amorphous In-Ga-Zn-O (In:Ga:Zn = 1:4:1), Ga atom (bonded to 4 O; 3.79 Å from the defect) at an O vacancy holding two H (charge +2; as one H on metal and a hydroxyl; the missing O was bonded to 2 Ga and 1 Zn; nearest metals Ga at 1.9 Å, Ga at 2.2 Å, Zn at 2.6 Å, Ga at 3.0 Å and Ga at 3.6 Å) by r²SCAN (remark: such values missed their lab check; a learned potential made the glass) -> ⁷¹Ga QCC (C_Q) -19.6 MHz, asymmetry parameter η of the electric field gradient tensor 0.65
amorphous ternary oxide containing gallium and zinc in a mole ratio of 1 to 2, Ga atom (bonded to 5 O; 3.71 Å from the defect) at interstitial H (charge -1; as a hydroxyl; nearest metals Zn at 2.5 Å, Ga at 2.5 Å, Zn at 2.6 Å, Ga at 2.7 Å and Zn at 2.8 Å) by r²SCAN (remark: such values missed their lab check; a learned potential made the glass; it may ionize in a larger cell; metals trap two of the electrons, and in HSE06 such forms are almost never as stable as charge +1; the sign means little, as η is near 1) -> ⁷¹Ga QCC (C_Q) 28.8 MHz, asymmetry parameter η of the electric field gradient tensor 0.95
amorphous Ga-Zn oxide (Ga:Zn = 2:1), Ga atom (bonded to 4 O at 1.81 to 1.89 Å), defect-free, quenched sample 7 by LAK on r2SCAN geometries (remark: such values missed their lab check; a learned potential made the glass) -> ⁷¹Ga QCC (C_Q) 22.9 MHz
amorphous-phase Ga₂O₃, Ga atom (bonded to 4 O; 3.88 Å from the defect) at interstitial H (charge -1; as a hydroxyl; nearest metals Ga at 2.4 Å, Ga at 2.5 Å, Ga at 2.7 Å, Ga at 2.9 Å and Ga at 3.2 Å) by LAK on r2SCAN geometries (remark: such values missed their lab check; a learned potential made the glass; metals trap two of the electrons; includes a lasting rearrangement of the glass) -> ⁷¹Ga QCC (C_Q) 15.5 MHz